[LDA] Sn-doped polar orthorhombic Hf0.5Zr0.5O2 (Pca2₁) with Sn on 18.8% of cation sites, fully relaxed at zero stress, one Hf13Zr13Sn6O64 special quasirandom structure, uniform switching path that exchanges the polar and spacer layers (remark: not checked against measurements): ΔEsw (switching barrier) = 71.1 meV per formula unit, relative energy of the reversed state (initial state = 0, dopants not redistributed) = -1.7 meV per formula unit, Ps along c (ΔP/2) = 51.0 μC cm⁻²
[r2SCAN] amorphous 1:3:2 indium-gallium-zinc oxide, In atom (bonded to 6 O; 2.68 Å from the defect) at interstitial H (charge +1; as a hydroxyl; nearest metals Zn at 2.5 Å, In at 2.7 Å, Zn at 2.8 Å, Ga at 3.0 Å and Zn at 3.0 Å) (remark: such values missed their lab check, which had only other elements; a learned potential made the glass): C_Q (e²qQ/h) of ¹¹⁵In = 304 MHz, EFG asymmetry parameter η = 0.32
[PBE0-D3(BJ)//ωB97X-D3(BJ)] gas-phase DEA channel Pt(OH)2 + e⁻ → Pt(OH)⁻ + OH (remark: not checked against measurements; a ground state's spin is unsure): thermochemical onset at 0 K = 1.77 eV
[HSE06+D3(BJ)//r2SCAN+rVV10] Al_2 on unpassivated Si(100) p(2×2) (buckled-dimer reconstruction), best structure from the search, no reaction with the substrate (remark: the same calculation in r2SCAN+rVV10 missed its lab check; the program warned about an electronic state): energy gain per atom on clustering of isolated adatoms (positive if clustering is favorable) = 0.67 eV, single-atom removal energy, referenced to an isolated adatom on the surface = 1.34 eV, binding energy per atom relative to free atoms (positive = bound) = 3.81 eV
[HSE06 on r2SCAN geometries] amorphous In-Ga-Zn oxide (In:Ga:Zn = 3:1:2), In atom (bonded to 5 O at 2.12 to 2.34 Å), defect-free, quenched sample 7 (remark: such values missed their lab check, which had only other elements; a learned potential made the glass): C_Q (e²qQ/h) of ¹¹⁵In = 132 MHz
[r2SCAN] corundum (Al2O3), pair made of an oxygen vacancy and the hydrogen interstitial, q = +1, point group C2 (remark: the H fills the vacancy): interatomic distance d_H–Al from the defect H, averaged over 2 adjacent Al atoms = 1.907 Å, net spin magnetic moment = 0 μB
[r2SCAN+rVV10] GeH4 adsorbed on bare Ge(100), with buckled dimers (p(2×2)), coverage 0.78 per nm², reacted: split into GeH3 (on Ge) and H (on Ge), 1 Ge-H bond opened (remark: this method missed its lab check; other products may be lower): adsorption energy of the reacted state relative to the gas-phase molecule (negative if exothermic) = -1.38 eV
[r2SCAN] Cu in #225, Ti_Cu-H_i pair, 4.05 Å pair in a 108-site cell, 1 host atom common to both first shells, H–Cu coordination number 6: nearest H–Cu separation = 1.80 Å
[PBEsol + Boltzmann transport with a constant mean free path] CaCu2P2 in #139, structure optimized with r2SCAN (remark: the same calculation in r2SCAN missed its lab check; the mean Hall coefficient's sign depends on the scattering that is assumed): low-field Hall coefficient R0 for H ∥ a at T = 295 K = -3.57 ×10⁻¹⁰ m³/C, 295 K low-field ordinary Hall coefficient (B along c, electrons negative, holes positive) = -5.85 ×10⁻¹⁰ m³/C, orientationally averaged weak-field ordinary Hall coefficient at 295 K = -4.33 ×10⁻¹⁰ m³/C
[RPBE//rev-vdW-DF2] the reaction Ta(NH3)Cl2* → TaCl2* + NH3* on N-terminated ε-TaN(10-11) (remark: this method puts whole depositions too far uphill): ΔEr (each adsorbed species calculated separately) = -0.48 eV
[LDA] lanthanum- and titanium-doped Pca2_1 ZrO2 with the two dopants on 6.25% and 3.12% of the cation sites respectively and 1.56% of the O sites vacant for charge compensation, zero stress, one Zr29La2TiO63 SQS supercell, coherent switching, oxygen moving across the cation planes, Pbcm pathway (remark: not checked against measurements): ΔEsw (switching barrier) = 117.8 meV per formula unit, relative energy of the reversed state (initial state = 0, dopants not redistributed) = 4.6 meV per formula unit, Ps along c (ΔP/2) = 66.5 μC cm⁻²
[r2SCAN] amorphous Ga-Zn oxide (Ga:Zn = 1:5), O atom (bonded to 3 Zn; to 4 Zn without the defect; 3.31 Å from the defect) at interstitial H (charge -1; as a hydroxyl; nearest metals Zn at 2.4 Å, Zn at 2.4 Å, Zn at 2.6 Å, Zn at 2.6 Å and Zn at 2.7 Å) (remark: such values missed their lab check; a learned potential made the glass; metals trap two of the electrons, and in HSE06 such forms are almost never as stable as charge +1; includes a lasting rearrangement of the glass): ¹⁷O quadrupole coupling constant (C_Q) = 4.34 MHz, EFG asymmetry parameter η = 0.45
[ωB97M-V//r2SCAN+rVV10] amorphous SiO2 with a methylated surface, used as a model of SiOCH, having 2.8 Si-CH3 and 1.4 OH per square nanometer, reaction O-H* + Si2H6 → O-SiH3* + SiH4, surface cell area 1.45 nm² (remark: not checked against measurements; one patch of a glass that a learned potential made; the slab may have a lower form): reaction energy with the products still adsorbed, referenced to the separated reactants = -1.36 eV, reaction energy from the separated reactants to the separated products = -1.22 eV, energy cost of desorbing the volatile by-product = 0.13 eV
[harmonic transition-state theory on r2SCAN+rVV10//rev-vdW-DF2] the reaction SiH2* → SiH* + H* on Si-terminated PtSi(011) (axes b < a < c) (remark: the same calculation in rev-vdW-DF2 missed its lab check on barriers): log₁₀ of the forward rate constant kf (s⁻¹) at 200 °C = 6.9, log₁₀ of the forward rate constant kf (s⁻¹) at 300 °C = 7.9, log₁₀ of the forward rate constant kf (s⁻¹) at 400 °C = 8.7, log10 of the backward rate constant in site⁻¹ s⁻¹ at 300 °C and unit coverages = 4.3
[LAK] La2Zn5Sn in #63, at the r2SCAN equilibrium geometry, lattice constants ordered a < c < b: Fermi velocity averaged over the Fermi surface = 4.29 ×10⁵ m/s
[LDA on r2SCAN+rVV10 geometries] wurtzite Al0.67Sc0.33N(0001) capacitor with short-circuited Al(111) electrodes, 8 cation planes thick, ordered alloy with zigzag chains of the rarer cation, fcc Al strained to fit the film, abrupt single-domain model, with 1/3 N removed and 1/3 O added for each outermost cation at its top interface (remark: not checked against measurements; an electrode reconstructed): excess energy of the P↑ state over the P↓ state = 0.22 J m-2